DFT results

Crystal & System & Theory & Remark & Result \\
\hline
amorphous In-Ga-Zn oxide (In:Ga:Zn = 2:3:1) & O atom (bonded to 1 In and 2 Ga; 2.88 Å from the defect) at an O vacancy holding two H (charge 0; as two H on metals; the missing O was bonded to 1 In and 2 Ga; nearest metals Ga at 2.0 Å, In at 2.1 Å, Ga at 2.5 Å, In at 3.0 Å and Ga at 3.4 Å) & r2SCAN meta-GGA & not checked against measurements; a learned potential made the glass; with the core hole its sign may differ & O 1s XPS binding energy shift (initial-state approximation) referenced to the mean of all O sites in the defect-free film 0.13 eV; change in the atom's initial-state O 1s binding energy on introducing the defect 0.03 eV \\
gallium zinc oxide (amorphous, 2 Ga per 1 Zn) & O atom (bonded to 3 Ga; 3.47 Å from the defect) at an O vacancy holding two H (charge 0; as two H on metals; the missing O was bonded to 2 Ga and 2 Zn; nearest metals Zn at 1.7 Å, Ga at 2.0 Å, Ga at 2.2 Å, Zn at 2.4 Å and Zn at 3.5 Å) & r2SCAN meta-GGA & not checked against measurements; a learned potential made the glass; with the core hole its sign may differ & O 1s XPS binding energy shift (initial-state approximation) referenced to the mean of all O sites in the defect-free film -0.18 eV; change in the atom's initial-state O 1s binding energy on introducing the defect 0.05 eV \\
indium gallium oxide (amorphous, 3 In per 1 Ga) & O atom (bonded to 3 In and 1 Ga; 3.32 Å from the defect) at interstitial H (charge -1; as H on metal; nearest metals Ga at 1.7 Å, In at 2.0 Å, Ga at 2.6 Å, In at 3.6 Å and Ga at 3.7 Å) & r2SCAN meta-GGA & not checked against measurements; a learned potential made the glass; usually not the lowest form at this charge; without the cell's charged background, about 0.2 eV higher per unit of positive charge; with the core hole its sign may differ & O 1s XPS binding energy shift (initial-state approximation) referenced to the mean of all O sites in the defect-free film -0.01 eV; change in the atom's initial-state O 1s binding energy on introducing the defect -0.01 eV \\
amorphous In-Ga-Zn oxide (In:Ga:Zn = 4:1:1) & O atom (bonded to 4 In; 2.72 Å from the defect) at an O vacancy holding one H (charge -1; as H on metal; the missing O was bonded to 3 In; nearest metals In at 1.4 Å, In at 2.2 Å, In at 2.6 Å, In at 3.6 Å and Ga at 3.8 Å) & r2SCAN meta-GGA & not checked against measurements; a learned potential made the glass; metals trap two of the electrons, and in HSE06 such forms are almost never as stable as charge +1; includes a lasting rearrangement of the glass; without the cell's charged background, about 0.2 eV higher per unit of positive charge; with the core hole its sign may differ & O 1s XPS binding energy shift (initial-state approximation) referenced to the mean of all O sites in the defect-free film -0.34 eV; change in the atom's initial-state O 1s binding energy on introducing the defect 0.04 eV \\
amorphous In-Ga oxide (In:Ga = 2:1) & O atom (bonded to 1 In and 2 Ga; 3.87 Å from the defect) at interstitial H (charge +1; as a hydroxyl; nearest metals In at 2.4 Å, In at 2.4 Å, In at 3.0 Å, Ga at 3.1 Å and Ga at 3.1 Å) & r2SCAN meta-GGA & not checked against measurements; a learned potential made the glass; without the cell's charged background, about 0.2 eV higher per unit of positive charge; with the core hole its sign may differ & O 1s XPS binding energy shift (initial-state approximation) referenced to the mean of all O sites in the defect-free film 0.38 eV; change in the atom's initial-state O 1s binding energy on introducing the defect 0.30 eV \\
amorphous InGaZnO_x (In/Ga/Zn molar ratio 1/1/2) & O atom (bonded to 2 In and 2 Zn; 3.87 Å from the defect) at an O vacancy holding two H (charge +2; as one H on metal and a hydroxyl; the missing O was bonded to 2 In and 2 Zn; nearest metals Zn at 1.9 Å, In at 2.2 Å, In at 2.5 Å, Zn at 2.6 Å and Ga at 3.3 Å) & r2SCAN meta-GGA & not checked against measurements; a learned potential made the glass; without the cell's charged background, about 0.2 eV higher per unit of positive charge; with the core hole its sign may differ & O 1s XPS binding energy shift (initial-state approximation) referenced to the mean of all O sites in the defect-free film -0.22 eV; change in the atom's initial-state O 1s binding energy on introducing the defect 0.43 eV \\
indium zinc oxide (amorphous, 2 In per 1 Zn) & O atom (bonded to 3 In and 1 Zn; 2.68 Å from the defect) (the higher in shift of 2 such) at an O vacancy holding two H (charge 0; as two H on metals; the missing O was bonded to 4 In; nearest metals In at 1.9 Å, In at 2.1 Å, In at 2.4 Å, In at 2.6 Å and In at 3.4 Å) & r2SCAN meta-GGA & not checked against measurements; a learned potential made the glass; with the core hole its sign may differ & O 1s XPS binding energy shift (initial-state approximation) referenced to the mean of all O sites in the defect-free film -0.18 eV; change in the atom's initial-state O 1s binding energy on introducing the defect -0.03 eV \\
amorphous InGaZnO4 (cooled at 3 K/ps) & interstitial H (charge -1; with two electrons trapped on metals) & r2SCAN meta-GGA & not checked against measurements; a learned potential made the glass; without the cell's charged background, about 0.2 eV higher per unit of positive charge; with the core hole its sign may differ; some sites may ionize in a larger cell; some sites aren't minima in HSE06; most sites include a lasting rearrangement of the glass; most sites are probably less stable than at charge +1 & average over 33 defect sites of the mean initial-state O 1s core-level binding-energy shift of non-hydroxyl O atoms within 4 Å of the defect, relative to the same atoms without the defect -0.03 eV; initial-state O 1s BE shift (avg. over non-OH O within 4 Å of the defect vs. same atoms without it, min. of 33 sites) -0.32 eV; initial-state O 1s core-level shift (CLS) in binding energy, averaged over non-OH O within a 4 Å radius of the defect versus the same atoms in the pristine host, highest among 33 defect sites 0.28 eV \\
amorphous In-Ga-Zn oxide (In:Ga:Zn = 1:3:2) & O atom (bonded to 2 Ga and 1 Zn; 2.87 Å from the defect) at an O vacancy holding two H (charge 0; as two H on metals; the missing O was bonded to 2 Ga and 2 Zn; nearest metals Zn at 1.9 Å, Ga at 2.0 Å, Ga at 2.1 Å, Zn at 2.4 Å and Zn at 3.4 Å) & r2SCAN meta-GGA & not checked against measurements; a learned potential made the glass; with the core hole its sign may differ & O 1s XPS binding energy shift (initial-state approximation) referenced to the mean of all O sites in the defect-free film 0.27 eV; change in the atom's initial-state O 1s binding energy on introducing the defect 0.03 eV \\
indium zinc oxide (amorphous, 1 In per 3 Zn) & O atom (bonded to 5 Zn; 3.91 Å from the defect) at interstitial H (charge -1; as a hydroxyl; nearest metals Zn at 2.3 Å, Zn at 2.5 Å, Zn at 2.7 Å, In at 2.7 Å and In at 2.7 Å) & r2SCAN meta-GGA & not checked against measurements; a learned potential made the glass; it may ionize in a larger cell; metals trap two of the electrons, and in HSE06 such forms are almost never as stable as charge +1; without the cell's charged background, about 0.2 eV higher per unit of positive charge; with the core hole its sign may differ & O 1s XPS binding energy shift (initial-state approximation) referenced to the mean of all O sites in the defect-free film -0.35 eV; change in the atom's initial-state O 1s binding energy on introducing the defect -0.08 eV \\
amorphous InGaZnO_x (In/Ga/Zn molar ratio 3/2/1) & O atom (bonded to 3 In and 1 Ga; 2.53 Å from the defect) at an O vacancy holding one H (charge -1; as H on metal; the missing O was bonded to 2 In and 2 Ga; nearest metals Ga at 1.6 Å, In at 2.1 Å, Ga at 2.2 Å, In at 2.8 Å and Zn at 3.4 Å) & r2SCAN meta-GGA & not checked against measurements; a learned potential made the glass; it may ionize in a larger cell; metals trap two of the electrons, and in HSE06 such forms are almost never as stable as charge +1; without the cell's charged background, about 0.2 eV higher per unit of positive charge; with the core hole its sign may differ & O 1s XPS binding energy shift (initial-state approximation) referenced to the mean of all O sites in the defect-free film -0.06 eV; change in the atom's initial-state O 1s binding energy on introducing the defect -0.17 eV \\
gallium zinc oxide (amorphous, 1 Ga per 1 Zn) & O atom (neighbours Ga at 1.80 Å (which has 4 O), Ga at 1.84 Å (4 O), Zn at 1.96 Å (4 O)), defect-free, quenched sample 5 & r2SCAN meta-GGA & not checked against measurements; a learned potential made the glass & O 1s XPS binding energy shift (initial-state approximation) referenced to the mean of all O sites in the defect-free film -0.23 eV \\